DFT results

Calculations on the band of the C-H stretch of CH bonded to two C and O (one mode per cell) at the reacting site after the step O-HfCl3* + iPrOH → O-HfCl2(OiPr)* + HCl (earlier: HfCl4 binds at O-H and loses Cl as HCl) on (101) surface of α-cristobalite SiO$_{2}$ with 4.9 Q³ silanols/nm² (slab model with a cell area of 1.6 nm²) with DFT-PBEsol (remark: another conformer than in r2SCAN+rVV10; the product may have lower forms) yield a mean length of the stretching bonds of 1.110 Å.

Calculations on the band of the antisymmetric Si-C stretch of CH3 bonded to Ru and Si (one mode per cell) at the reacting site before the step SiMe3* → SiMe2* + Me* (earlier: SiMe3(NMe2) dissociates at its bond to NMe2) on pristine Ru(0001) slab (slab model with a cell area of 1.0 nm²) with r²SCAN+rVV10 yield a mean length of the stretching bonds of 1.929 Å and a Cartesian force constant between the bond's two atoms (along the bond) of 9.0 eV/Å².

With rev-vdW-DF2, we obtain for the band of the Si-Si stretch of SiH3 bonded to Si (mixed with the motion of the slab's own bonds; one mode per cell) at the reacting site after the step Si2H6(g) → SiH3* + SiH3* (at two bonded surface atoms (bare Si and bare Ge)) on otherwise H-covered Si(110) (1.3 nm² cell) (remark: the product may have lower forms) a mean length of the stretching bonds of 2.371 Å.

Calculations on the band of the O-H stretch of OH bonded to Hf (one mode per cell) at the reacting site before the step O-H* + InMe3 → O-InMe2* + CH4 on hydroxylated m-HfO$_{2}$($\bar{1}$11) (2.3 terminal OH and 2.3 μ-OH per nm²) (slab model with a cell area of 1.3 nm²) with DFT-PBEsol yield a mean length of the stretching bonds of 0.972 Å.

Calculations on the band of the antisymmetric N-H stretch of NH2 bonded to Mo and N (one mode per cell) at the reacting site after the step N2H4 → NHNH2* + H* (N2H4 dissociates at a bond to H) on pristine Mo(110) slab (slab model with a cell area of 1.1 nm²) with r²SCAN+rVV10 (remark: the product may have lower forms) yield a mean length of the stretching bonds of 1.020 Å and a Cartesian force constant between the bond's two atoms (along the bond) of 38.3 eV/Å².

Calculations on the band of the W-O stretch of O bonded to Ga and W (mixed with the Ga-O stretch of O bonded to Ga and W; one mode per cell) at the reacting site after the step O-H* + WF6 → O-WF5* + HF on a-InGaZnO$_{4}$ surface at a coverage of 6.9 OH/nm² (slab model with a cell area of 1.2 nm²) with DFT-PBEsol (remark: one small patch, and a learned potential made the glass; the product may have lower forms) yield a mean length of the stretching bonds of 1.802 Å.

Calculations on the band of the symmetric Si-N stretch of NH bonded to two Si (mixed with the antisymmetric Si-O stretch of O bonded to C and Si; the lower in wavenumber of 2 such; one mode per cell) at the reacting site after the step N-H* + Si(nPr)(OMe)3 → N-Si(nPr)(OMe)2* + MeOH on (0001) face of beta-Si$_{3}$N$_{4}$ carrying 6.0 NH$_{2}$ sites and 6.0 NH sites per nm² (slab model with a cell area of 1.5 nm²) with r²SCAN+rVV10 (remark: the product may have lower forms) yield a mean length of the stretching bonds of 1.723 Å, a Cartesian force constant between the bond's two atoms (along the bond) of 18.9 eV/Å² and a share of the named motion in the band of 19 %.